Computed values

Compound, Symmetry, Functional, ρλ along the worst axis [×10⁻¹⁶ Ω m²]
CaY₂ScBi₄, "P2/m, No. 10", r²SCAN+rVV10, 40.6
Ag₃Au₁₂Sn, "P4/mmm, No. 123", r²SCAN, 12.1